3C-SiC [F-43m, No. 216], K at the C position (K_C), q = +3
functional: r2SCAN meta-GGA
K self-force constant (same in all directions): 6.2 eV/Å²

Si-I, interstitial K (K_i), q = +1
functional: HSE06 hybrid DFT
K self-force constant (same in all directions): 13.5 eV/Å²